Within DFT-r2SCAN, In2AuPdZr2Mg2 (P-4m2) (remark: doubtful) is found to have a mixing enthalpy with respect to F-43m MgZrPdIn and F-43m MgZrAuIn of -8.079 meV per atom.